{"compound": "bare Mo(110) versus amorphous SiO2 with 4.1 OH per nm²", "system": "initial uptake of tricarbonyl(cycloheptatriene)molybdenum after the inhibitor 3-hexyne (100 Pa; a layer with a one-molecule gap in each cell wherever it stays), precursor at 10 Pa", "method": "transition-state theory on r2SCAN+rVV10 (no better than guessing on published processes)", "remark": "this method missed its lab check on sticking probabilities; first steps on ideal surfaces, not a film's selectivity; one patch of a glass that a learned potential made; the limits are for a further step that takes 1 s or no time; the slab has a lower form; this approach missed its lab check on selectivity; uptake on Mo(110) is rough; uptake on SiO2 may be too low", "lower limit of log10 of the uptake rate on Mo(110) over that on SiO2 (250 °C)": 5.8, "lower limit of log10 of the uptake rate on Mo(110) over that on SiO2 (350 °C)": 5.7, "upper limit of log10 of the uptake rate on Mo(110) over that on SiO2 (250 °C)": 8.5, "upper limit of log10 of the uptake rate on Mo(110) over that on SiO2 (350 °C)": 10.0}